Computed values

- one Pt adatom on freestanding intact graphene with the in-plane lattice expanded by 2% biaxially: HSE06+rVV10 on r2SCAN+rVV10 geometries (remark: the same calculation in r2SCAN+rVV10 missed its lab check) binding strength at the deepest site, measured from the isolated atom (positive if bound) 1.75 eV, ETS (through-sheet penetration, free atom = 0) 7.60 eV
- Hf in place of Zr at the 180° domain wall on (100) in polar orthorhombic (Pca21) Hf0.5Zr0.5O2, with the tetragonal pattern kept and the polar layers in register, cations ordered in planes that alternate along c, charge 0, defect at (0.5, 0, 0.5) of the non-polar parent's cell, one defect per 51 Å² of wall: r2SCAN+rVV10 (remark: not checked against measurements) absolute difference in defect energy between the two domains 0.001 eV
- vacuum-separated HfO2 (101) slab containing 6 cation planes and constructed from the tetragonal structure (space group P42/nmc), indexing cell: 3.6 × 3.6 × 5.2 Å, surfaces: bare, defects per 45 Å² cell: 2 Nd_Hf and 1 V_O, dopant position: outermost cation layer: one-shot HSE06 on r2SCAN+rVV10 orbitals and geometries (remark: not checked against measurements; the doped film is only metastable) solution energy (taking up hexagonal Nd2O3 and giving off monoclinic HfO2) -1.164 eV per Nd
- gaseous Hf(OiPr)2, name: diisopropoxohafnium: ωB97M-V//ωB97X-D3(BJ) hafnium 6s content of the orbital vacated by vertical electron removal 68 %, hafnium 5d content of the orbital vacated by vertical electron removal 25 %, root-mean-square (RMS) radius of the orbital from which the electron is removed in vertical ionization 1.9 Å
- bare GaN(10-10) slab with one Sc replacing the nearest like top-layer atom that is not bonded to the active site, reaction NH3(g) → NH2* + H* (dissociative adsorption; NH2 goes to the Ga atom and H to the N atom) at two bonded surface atoms (bare Ga and bare N), 1.32 nm² slab cell: transition-state theory on RPBE//r2SCAN+rVV10 (remark: r2SCAN+rVV10 missed its lab check on barriers) log10 of the number of barrier crossings per second per free site from the gas at 1 Torr, 1100 °C 3.1
- a-InGaZnO (In:Ga:Zn = 4:2:3), Ga atom (bonded to 5 O; 3.55 Å from the defect) at an O vacancy (charge +2; the missing O was bonded to 2 In and 2 Ga; nearest metals Ga at 2.3 Å, In at 2.3 Å, Ga at 2.6 Å, In at 2.6 Å and In at 3.4 Å): LAK on r2SCAN geometries (remark: such values missed their lab check; a learned potential made the glass) ⁷¹Ga NMR quadrupolar coupling parameter C_Q -21.8 MHz
- LaIrGe3 in I4mm, r2SCAN structure: r2SCAN + spin-orbit coupling Fermi velocity averaged over the Fermi surface 6.26 ×10⁵ m/s
- dehydrated a-SiO2 surface carrying free OH groups (1.4 per nm²) alongside strained, exposed Si atoms, P atom (in C4H10O3P; bonded to 3 O and C) of reacted BuPO3H2 (split into C4H10O3P (on Si) and H (on O)), coverage 0.69 × 10¹⁴ cm⁻²: r2SCAN on r2SCAN+rVV10 geometries (remark: one small patch, and a learned potential made the glass; the surface is metastable, as it has a lower form; other products may be lower) P Bader charge (ground state) 3.48 e, net Bader charge of the core-ionized phosphorus atom, core-hole charge included 2.76 e, adsorbate Bader electron gain in the core-hole state (overstates charge transfer) 0.09
- aqueous cleavage of the Sn-O bond of Sn(OH)3-OGa(OH)2(H2O) (a cluster model of an oxide of In, Ga, Zn or Sn, such as IGZO or ITO) by oxalic acid, plus 3 explicit H2O, etchant conc. 1 M, route beginning with attachment of the incoming group to the metal: r2SCAN-D4/SMD//B3LYP-D4 (remark: this method missed its lab check; the metal has fewer neighbors than in many solids, so may react far more easily than its film; the metal may hold too few waters; ωB97M-V's barriers on metals are below measured ones; forms with a further bridge, which can be much lower, were left out) effective activation Gibbs energy at 25 °C (maximum rise above the lowest preceding minimum, reactants included) 52.4 kJ mol⁻¹, log10 of the Eyring rate constant per bond (s⁻¹) at 25 °C and 1 M etchant 3.6
- YPd3S4 (yttrium palladium sulfide) in Pm-3n, cubic, r²SCAN geometry: r2SCAN meta-GGA Fermi velocity averaged over the Fermi surface 3.59 ×10⁵ m/s
- Si:Ga (Fd-3m, [Ga] = 3.9×10²⁰ cm⁻³, 0.781% of Si sites), neutral dopants in a periodic supercell, undoped r2SCAN lattice parameters, without SOC: LAK on r2SCAN geometries (remark: the same calculation in HSE06 missed its lab check) calculated band gap change of the undoped host at the same hole concentration in a jellium background 0.008 eV, m*_opt (undoped host + jellium, same hole concentration) 0.361 m_0, unscreened plasma energy Ep of the host crystal with the same hole density compensated by jellium instead of dopant ions 1.22 eV
- HfSiO4 in I41/amd, interstitial Zn, in the growth that favours it most, with chemical potentials relative to the elements of 0 eV for Zn: r2SCAN with HSE06 band edges (remark: a lower state may be missing; not checked against measurements) ΔEf(q = +2) with the Fermi energy at the VBM -3.98 eV, ΔEf(q = +1) with the Fermi energy at the VBM 1.48 eV, ΔEf(q = 0) with the Fermi energy at the VBM 6.22 eV, ΔEf(q = -1) with the Fermi energy at the VBM 12.63 eV, ΔEf(q = -2) with the Fermi energy at the VBM 18.14 eV, defect formation energy E^f for a mid-gap Fermi level 3.27 eV
- acetic acid adsorbed on Si(110), with one H on each top Si atom, coverage 0.80 per nm², reacted: C2H5O2 (with H from the surface, on Si): r2SCAN+rVV10 (remark: not checked against measurements; other products may be lower) E_ads for reactive adsorption from the gas phase (negative if exothermic) -1.05 eV
- C2H5 adsorbed on Ni/Si-terminated NiSi(010) (axes b < a < c): RPBE//rev-vdW-DF2 (remark: the same calculation in rev-vdW-DF2 missed its lab check) E_f (vs. CH4(g), H2(g)) 1.04 eV
- clean Cu(111), reaction triazole → C2H2N3* + H* (by C-H scission; triazole = 1,2,4-triazole), lateral cell area: 0.88 nm²: rev-vdW-DF2//r2SCAN+rVV10 (remark: not checked against measurements) reaction energy from the separated reactants to the adsorbed products -0.47 eV
- gaseous Ta(nBu)Cl4: PBE0-D3(BJ) Ta-L bond length (L bound through C) 2.134 Å, d_min(Ta-Cl), central atom to ligand 2.266 Å, longest Ta-Cl bond length, centre to ligand 2.314 Å, central Ta atomic charge from intrinsic atomic orbitals 1.35 e, Q_Bader of the central Ta 2.52 e
- rutile SnO2, gallium-for-tin substitution, charge +1, spin 1, about C2v symmetry, nucleus: Sn with 6 O at 2.02 to 2.19 Å, 2.19 Å from the atom with the most spin, mean of 2 alike: PBEsol on HSE06 geometries (remark: not a gapped ground state in this method) spin density integrated over the atom's Voronoi cell -0.006 electrons
- gaseous LaI2(OH), name: hydroxodiiodolanthanum: ωB97M-V without VV10//ωB97X-D3(BJ) (remark: not checked against measurements) mean static electronic polarizability ⟨α⟩ 18.3 Å^3
- subsurface N_i in Pt(111), areal nitrogen concentration 2.1 nm⁻², lowest-energy configuration with the atom 2.15–4.3 Å below the surface: RPBE on rescaled rev-vdW-DF2 geometries (remark: the same calculation in rev-vdW-DF2 missed its lab check on pure metals) formation energy of absorbed N from gas-phase NH3 with 3/2 H2(g) as by-product (negative means exothermic) 2.97 eV, ΔE relative to on-surface N 1.65 eV
- complex of Zn(CH3)Cl with Al(CH3)2Cl formed when ZnCl2 and Al(CH3)3 exchange ligands in the gas phase, total electron spin 0: ωB97X-D3(BJ) d(Al–Cl) for the bond formed by the reaction 2.30 Å, Mayer bond index of the Al-Cl bond that the reaction creates 0.60
- acetic acid adsorbed on hydroxylated α-Al2O3(0001), with 15.3 bridging OH per nm², 0.73 intact molecules per nm²: r2SCAN+rVV10 minimum H···O distance of the O–H···O hydrogen bonds donated by the adsorbate 1.46 Å, maximum change in O–H bond length upon adsorption 0.082 Å, maximum change in C–O bond length upon adsorption -0.044 Å, largest change in carbon-carbon bond length on adsorption 0.004 Å
- alpha-As2Se3, boron-for-arsenic substitution, occupying the 4e lattice site, which has 3 selenium nearest neighbours at 2.42 Å on average, with atoms exchanged with the pure elemental phases: HSE06 hybrid DFT (remark: not checked against measurements) defect formation energy E^f for a mid-gap Fermi level 0.59 eV, most stable charge state with the Fermi level at midgap 0.00 e, ΔEf(q = 0) with the Fermi energy at the VBM 0.59 eV
- free-standing Hf0.5Zr0.5O2 slab (parent phase: non-polar orthorhombic Pbcn, orientation: (110), cation layers: 4), Miller indices referred to a 5.0 × 5.7 × 5.2 Å cell, alternating Hf and Zr planes, clean surface: r2SCAN+rVV10 (remark: the same calculation in HSE06 missed its lab check; the k-mesh can miss a band edge) IE from the bulk valence band edge (two-face mean) 6.91 eV
- Pb2ZrTiO6 (lead zirconium titanium oxide) in R3m, rhombohedral, aluminum-for-lead substitution, Wyckoff 3a site, 9-fold coordinated by O, mean neighbour distance 2.77 Å: DD-RSH-CAM (remark: a further charge may be stable; this method missed its lab check) most positive stable charge 1 e, minimum stable charge state 0.00 e